Computed values

Within PBEsol, Sc2RhPd (Fm-3m) is found to have a min. optical phonon freq. at Γ (imag. as negative) of 110.9 cm-1, an e-ph coupling constant of 0.215 and a mean free path l_e of conduction electrons at 300 K of 13.76 nm.
Cd2GeO4 (C2/m) was studied in PBEsol, where its B_0 equals 111 GPa.
AlB3N4 (P-43m) (-1% uniaxial strain along [110]) was studied in PBEsol, where its E(ε) − E(0) equals 1.366 meV atom⁻¹ and its uniaxial stress (tension positive) equals -6.178 GPa.
Within PBEsol, La2BiO2 (I4/mmm) is found to have a mean atomic volume of 23 Å³/atom.
Hf3ZrTi2Au3Cu3 (Cmm2) (+2.4% uniaxial strain along [001]) was studied in HSE06, where its mean atomic volume equals 18 Å³/atom.
Within PBEsol, GaAl2P3 (I-4m2) is found to have a mean atomic volume of 20 Å³/atom.
Within LDA, CuScSiTe4 (I-4) is found to have a mean atomic volume of 30 Å³/atom.
Within BEEF-vdW, BaAlAgGe2 (I-4m2) (on the lattice of BaMgAgGe2) is found to have a calculated band gap of 0.0 eV.